When a (1 1 0)-oriented MoV surface (Fd-3m, No. 227) (12.9 Å film) is calculated with v2-sregTM, the density of states N(E) averaged over approximately E_F ± 0.2 eV is 0.990 states/eV per atom.

When a (1 1 0)-oriented InNbTi2 surface (Fm-3m, No. 225) (9.2 Å film) is calculated with MS-PBEl, the density of states N(E) averaged over approximately E_F ± 0.2 eV is 1.150 states/eV per atom.

We ran r2SCAN on a (11-20)-oriented LaRhSr2 surface (R3m, No. 160) (4.1 Å film) (remark: doubtful: the cells may differ in a second way, such as a distortion that only some of them made, so their differences needn't come from the stated change) and found that its density of states N(E) averaged over approximately E_F ± 0.2 eV is 1.230 states/eV per atom.

When a (10-10)-oriented AuMg4PdPt2 surface (R-3m, No. 166) (6.5 Å film) is calculated with BEEF-vdW, the density of states N(E) averaged over approximately E_F ± 0.2 eV is 0.321 states/eV per atom.

We ran r2SCAN+SOC on a (1 1 0)-oriented MoW5 surface (C2/m, No. 12) (6.0 Å film) and found that its density of states N(E) averaged over approximately E_F ± 0.2 eV is 0.883 states/eV per atom.

When a (1 1 0)-oriented Sc4SeTe4 surface (C2/m, No. 12) (3.8 Å film) is calculated with r2SCAN+SOC, the density of states N(E) averaged over approximately E_F ± 0.2 eV is 0.550 states/eV per atom.

When As2MnY6 (P-62m, No. 189) is calculated with HSE06, the density of states N(E) averaged over approximately E_F ± 0.2 eV is 0.260 states/eV per atom, the degree of spin polarisation around E_F is 26.10 % and the maximum atom-resolved spin moment is 4.150 μ_B.

We ran r2SCAN on TiV2N (P4/nmm) and found that its density of states N(E) averaged over approximately E_F ± 0.2 eV is 0.741 states/eV per atom.

We ran r2SCAN+SOC on a (1 1 0)-oriented Ag2BaSb2 surface (P4/nmm, No. 129) (7.2 Å film) and found that its density of states N(E) averaged over approximately E_F ± 0.2 eV is 0.534 states/eV per atom.

When Au5Hf3 (P4/mmm, No. 123) is calculated with r2SCAN-L, the density of states N(E) averaged over approximately E_F ± 0.2 eV is 0.545 states/eV per atom.

We ran PBEsol on a (11-20)-oriented La2PtSe surface (P6_3/mmc, No. 194) (4.1 Å film) and found that its density of states N(E) averaged over approximately E_F ± 0.2 eV is 1.378 states/eV per atom.

When a (0 1 0)-oriented Fe2Pd5Pt2 surface (C2/m, No. 12) (5.7 Å film) is calculated with HSE06 (remark: doubtful: the cells may be in different spin or electronic states, so their differences needn't come from the stated change), the density of states N(E) averaged over approximately E_F ± 0.2 eV is 0.388 states/eV per atom, the degree of spin polarisation around E_F is -37.31 % and the maximum atom-resolved spin moment is 3.845 μ_B.

We ran r2SCAN+SOC on the (10-10) surface of Ti6PtGe2 (P-62m) (6.2 Å film) and found that its density of states N(E) averaged over approximately E_F ± 0.2 eV is 1.334 states/eV per atom.

When a (11-20)-oriented C2NbTa2W surface (P3m1, No. 156) (9.3 Å film) is calculated with HSE06, the density of states N(E) averaged over approximately E_F ± 0.2 eV is 0.425 states/eV per atom.

We ran HSE06 on AgCo5Ti4 (P4/mmm, No. 123) and found that its density of states N(E) averaged over approximately E_F ± 0.2 eV is 0.438 states/eV per atom.

When Ni6PtZn2 (C2/m, No. 12) is calculated with HSE06, the density of states N(E) averaged over approximately E_F ± 0.2 eV is 0.365 states/eV per atom, the degree of spin polarisation around E_F is -36.10 % and the maximum atom-resolved spin moment is 0.860 μ_B.